crystal & symmetry & system & theory & result & measured \\
\hline
zinc-blende aluminum phosphide & - & +1% equibiaxial strain in (001) & GW (G0W0@PBE) & calculated E$_{gap}$ 2.19 eV & unstrained AlP (zincblende, F-43m): band gap = 2.45 eV (298 K, indirect) \\
cubic lithium antimonide & #225 & -0.8% equibiaxial strain in (001) & r²SCAN & crystal density 3.421 g/cm³; mean nearest-neighbour distance 2.822 Å; d$_{min}$(Sb–first shell) 2.822 Å; d$_{max}$ from Sb to its first coordination shell 2.822 Å; out-of-plane strain ε$_⊥$ for the (001) orientation 0.951 % & unstrained Li3Sb (β, Fm-3m): density = 3.29 g/cm³ \\